Simulation summary

| compound | case | functional | remark | Cl(adsorbate)-C(surface) bond distance [angstrom] | vertical distance above the highest heavy atom of the adsorbate-free surface [angstrom] |
|---|---|---|---|---|---|
| α-cristobalite SiO2(101) surface with 4.9 OCH3 groups per nm² | Cl atom (bonded to C of the surface) of reacted AlCl3 (split into AlCl2 (on O) and CH3Cl (with CH3 from the slab, with no bond to the surface)), coverage 0.61 per nm² | r²SCAN+rVV10 | other products may be lower | 1.79 | 0.6 |